First-principles data

[RPBE//rev-vdW-DF2] CH2CHNH2/NiAl(110) with mixed Al/Ni termination (remark: the same calculation in rev-vdW-DF2 missed its lab check): chemisorption or physisorption energy (negative if bound) = 0.04 eV, formation energy referenced to gas-phase CH4, NH3 and H2 = 3.07 eV